DFT results

TASK predicts that cubic NaCu<sub>3</sub>TiS<sub>4</sub> (P-43m) has a CBM effective mass of 1.83 mₑ.